{"formula": "TiNb3CN3", "sg": "R3m", "xc": "GGA-PBEsol", "remark": "without LO-TO splitting", "highest-frequency Γ mode without LO–TO splitting [cm^-1]": 698}
{"formula": "MoPt5Cu4", "sg": "P4/mmm", "xc": "GGA-PBEsol", "remark": "without LO-TO splitting", "highest-frequency Γ mode without LO–TO splitting [cm^-1]": 244}
{"formula": "Pt8Pd", "sg": "I4/mmm", "xc": "PET-MAD-S 1.6 (machine-learned potential)", "remark": "without LO-TO splitting", "highest-frequency Γ mode without LO–TO splitting [cm^-1]": 170}
{"formula": "SrCaHgAs2", "sg": "Cmc21", "xc": "GGA-PBEsol", "remark": "without LO-TO splitting", "highest-frequency Γ mode without LO–TO splitting [cm^-1]": 241}
{"formula": "Ta2VO6", "sg": "C2/m", "xc": "CHGNet 0.3.0 (machine-learned potential)", "remark": "without LO-TO splitting", "highest-frequency Γ mode without LO–TO splitting [cm^-1]": 790}
{"formula": "Cu6Zn", "sg": "R-3", "xc": "SevenNet-0 (machine-learned potential)", "remark": "without LO-TO splitting", "highest-frequency Γ mode without LO–TO splitting [cm^-1]": 204}
{"formula": "PtSnSe", "sg": "Pca2_1", "xc": "PET-OMat-S (machine-learned potential)", "remark": "without LO-TO splitting", "highest-frequency Γ mode without LO–TO splitting [cm^-1]": 195}
{"formula": "MgZr4Zn", "sg": "P4/mmm", "xc": "GGA-PBEsol", "remark": "without LO-TO splitting", "highest-frequency Γ mode without LO–TO splitting [cm^-1]": 221}
{"formula": "V4Cr3", "sg": "Cm", "xc": "GGA-PBEsol", "remark": "without LO-TO splitting", "highest-frequency Γ mode without LO–TO splitting [cm^-1]": 323}
{"formula": "CaRh2Ge2", "sg": "P4/nmm", "xc": "PET-OMat-S (machine-learned potential)", "remark": "without LO-TO splitting", "highest-frequency Γ mode without LO–TO splitting [cm^-1]": 252}
{"formula": "Ta2NbCo9", "sg": "R-3m", "xc": "MACE-MPA-0 (machine-learned potential)", "remark": "without LO-TO splitting", "highest-frequency Γ mode without LO–TO splitting [cm^-1]": 269}
{"formula": "Ni4Au3", "sg": "I4/mmm", "xc": "PET-OMat-S (machine-learned potential)", "remark": "without LO-TO splitting", "highest-frequency Γ mode without LO–TO splitting [cm^-1]": 238}